Calculated properties

Li2SrGeSe4 [I-42m] (under an applied pressure of 1 GPa) was studied in GAM, where its median optical transition energy equals 5.486 eV. SrLaBiZrO6 [R3] was studied in mBJ, where its median optical transition energy equals 8.320 eV.